ScAuTe2 (R3m, No. 160) by AM05 (remark: doubtful: it includes the strain energy of another functional's geometry) → formation energy from the elements -0.71 eV per atom